Zr27O49 (P3m1), +1.6% (11-20) biaxial strain; GGA-PBEsol (remark: doubtful: this method may have relaxed the cell to another structure than the given one); density of states within about 0.4 eV of the Fermi energy 0.185 states/eV per atom
Ti2Al3Ir3 (R-3m); DFT-LDA; density of states within about 0.4 eV of the Fermi energy 0.468 states/eV per atom
Ti3Rh6SnPb2 (Immm), constrained to the Ti3Rh6SnGe2 lattice; GGA-PBEsol; density of states within about 0.4 eV of the Fermi energy 0.528 states/eV per atom
RhCo3Ni2Al6 (I4/mmm); r²SCAN; density of states within about 0.4 eV of the Fermi energy 0.271 states/eV per atom; spin polarization near the Fermi level 17.09 %; maximum spin magnetic moment on a single atom 1.109 μB